Task: estimate the r²SCAN result for CuPt7 (space group Fm-3m, No. 225).
Answer: root-mean-square Fermi velocity 0.50 ×10⁶ m/s, Allen–Dynes logarithmically averaged phonon energy 11 meV, root-mean-square phonon energy ħω_2 weighted by electron–phonon coupling 13 meV, λ⟨ω²⟩ 77 meV², phonon energy at 50% of the integrated e-ph coupling strength λ 12 meV and highest phonon energy ħω_max 26 meV

Task: estimate the r²SCAN+U result for SnMn3O8 (space group P6_3mc, No. 186).
Answer: Mn root mean square displacement (1D RMSD) at 298 K 0.057 angstrom, Sn root mean square displacement (1D RMSD) at 298 K 0.059 angstrom and O root mean square displacement (1D RMSD) at 298 K 0.069 angstrom

Task: estimate the r²SCAN result for VZrO4F (space group C2/m, No. 12).
Answer: root mean square displacement (RMSD) of O along the crystallographic a axis at 298 K 0.102 angstrom, O rms displacement from equilibrium along b, ⟨u_b²⟩^(1/2), at 298 K 0.112 angstrom, √⟨u_c²⟩ of O at 298 K 0.099 angstrom, root mean square displacement (RMSD) of F along the crystallographic a axis at 298 K 0.089 angstrom, F rms displacement from equilibrium along b, ⟨u_b²⟩^(1/2), at 298 K 0.164 angstrom and √⟨u_c²⟩ of F at 298 K 0.091 angstrom

Q: What does r²SCAN give for Mg2OS (space group Pmmn, No. 59)?
A: The frequency of the strongest IR mode is 514 cm-1, the infrared intensity IIR of the strongest IR-active phonon is 437 km/mol, the infrared intensity sum is 2544 km/mol and the highest LO frequency of the IR-active modes is 661 cm-1.

Task: estimate the r²SCAN result for La4As2O3S6 (space group Iba2, No. 45).
Answer: frequency of the strongest IR mode 298 cm-1, infrared intensity IIR of the strongest IR-active phonon 1495 km/mol, infrared intensity sum 9346 km/mol and highest LO frequency of the IR-active modes 503 cm-1

Q: What does HSE06 with spin–orbit coupling give for p-type conduction in Au7Rb3 (space group Cmmm, No. 65)?
A: The thermoelectric power (TEP) at 300 K with doping of 1e+18 per cubic centimetre is -2 μV/K, the thermoelectric power (TEP) at 300 K with doping of 1e+19 per cubic centimetre is -2 μV/K, the thermoelectric power (TEP) at 300 K with doping of 1e+20 per cubic centimetre is -2 μV/K and the thermoelectric power (TEP) at 300 K with doping of 1e+21 per cubic centimetre is -2 μV/K.

Q: What does r²SCAN give for Zr4N3 (space group C2/m)?
A: The frequency of the highest phonon mode is 565 cm-1, the mean vibrational frequency is 316 cm-1, the Debye temperature from the first moment of the phonon density of states is 607 K, the widest phononic band gap is 153 cm-1, the zero-point vibrational energy (ZPVE) is 58.8 meV/atom and the mass-specific isochoric heat capacity at 298 K is 0.346 J g⁻¹ K⁻¹.

Q: What does r²SCAN+U give for Y2MnO8As (space group I-4m2, No. 119)?
A: The Y-projected ⟨ωph⟩ is 187 cm-1, the Mn-projected ⟨ωph⟩ is 378 cm-1, the As-projected ⟨ωph⟩ is 339 cm-1 and the O-projected ⟨ωph⟩ is 443 cm-1.

Task: estimate the r²SCAN result for AlNa3As2 (space group Ibam, No. 72).
Answer: Na root mean square displacement (1D RMSD) at 0 K 0.079 angstrom, Al root mean square displacement (1D RMSD) at 0 K 0.054 angstrom and As root mean square displacement (1D RMSD) at 0 K 0.047 angstrom

Task: estimate the HSE06 with spin–orbit coupling result for holes in Sb2Se3 (space group P21/m).
Answer: thermoelectric power (TEP) at 300 K with doping of 1e+18 per cubic centimetre 356 μV/K, thermoelectric power (TEP) at 300 K with doping of 1e+19 per cubic centimetre 167 μV/K, thermoelectric power (TEP) at 300 K with doping of 1e+20 per cubic centimetre 40 μV/K and thermoelectric power (TEP) at 300 K with doping of 1e+21 per cubic centimetre 39 μV/K

Task: estimate the r²SCAN result for Al2ZnTe2Se2 (space group P1, No. 1) (remark: signs depend on the cell's orientation).
Answer: second-order NLO tensor element d14 25.9 pm/V, second-order NLO tensor element d22 4.97 pm/V, second-order NLO tensor element d23 4.79 pm/V, second-order NLO tensor element d32 -4.28 pm/V, second-order NLO tensor element d11 3.35 pm/V and second-order NLO tensor element d31 3.02 pm/V

Q: What does r²SCAN+U give for Ba2Fe(BO3)2 (space group P-1) (at 600 K)?
A: The lattice heat conductivity is 1.3 W/m·K, the lattice thermal conductivity without isotope scattering is 1.3 W/m·K, the lattice thermal conductivity of a polycrystal with 100 nm grains is 1.2 W/m·K, the lattice contribution to the thermal diffusivity is 0.46 mm²/s, the isochoric heat capacity Cv is 2.83 MJ/(m³ K) and the anharmonic phonon linewidth as a percentage of phonon frequency (weighted by heat capacity) is 7.6.